DFT results

Task: estimate the r²SCAN result for the (10-12) facet of dhcp Pr.
Answer: work function 2.92 eV
Experimentally, Pr (P63/mmc) has a work function of 2.7 eV (mean of literature values).

Task: estimate the r²SCAN result for the (100) facet of Re<sub>2</sub>V<sub>13</sub> (space group No. 2).
Answer: work function 3.88 eV